DFT results

| Compound | System | Theory | Remark | Result |
|---|---|---|---|---|
| gaseous SiO | 10 Pa in 100 Pa of N2 | unimolecular rate theory on CCSD(T)//PBE0-D3(BJ) | the same calculation in ωB97M-V missed its lab check on main-group rates | log10 of the upper-bound overall first-order rate of one-step unimolecular decomposition in s⁻¹ at 100 °C -101.6; log10 of the upper-bound overall first-order rate of one-step unimolecular decomposition in s⁻¹ at 200 °C -78.7; log10 of the upper-bound overall first-order rate of one-step unimolecular decomposition in s⁻¹ at 300 °C -63.8; log10 of the upper-bound overall first-order rate of one-step unimolecular decomposition in s⁻¹ at 400 °C -53.3 |
| two-atom system of uncharged Pd and Hf in free space | lowest electronic state found, classical scattering by the repulsive part of the potential, by centre-of-mass energy | scalar-relativistic r2SCAN | not checked against measurements | elastic momentum-transfer cross section Qm at 100 eV 4.81 Å²; elastic momentum-transfer cross section Qm at 300 eV 3.23 Å²; elastic momentum-transfer cross section Qm at 1000 eV 1.93 Å²; elastic momentum-transfer cross section Qm at 3000 eV 1.09 Å² |